First-principles data

Compound & Method & Remark & Gibbs free energy change on adsorption (harmonic) at 200 °C and 10 Pa [eV] & Gibbs free energy change on adsorption (harmonic) at 300 °C and 10 Pa [eV] & Gibbs free energy change on adsorption (harmonic) at 400 °C and 10 Pa [eV] \\
\hline
CH$_{2}$NH adsorbed on the Si-terminated C54 TiSi$_{2}$(111) surface & rev-vdW-DF2 & this method missed its lab check on binding energies & -0.42 & -0.14 & 0.13 \\